When the reaction Al-N + H2O → Al-OH + H-N of one molecule with one Al-N bond in amorphous AlN network (at one 1.83 Å bond picked as typical, with the attacked Al bonded to 4 N, and the leaving N to 4 Al at angles of 104°, 108° and 114° to the bond, in the product) is calculated with r²SCAN+rVV10 (remark: a learned potential made the glass; other bonds change too; the molecule falls apart with no barrier; the attacked bond doesn't fully break), the distance from the attacked Al to the leaving N is 1.87 Å, the distance from the attacked Al to the molecule's O is 1.77 Å, the distance from the molecule's O to the transferred H is 2.34 Å and the distance from the leaving N to the transferred H is 1.02 Å.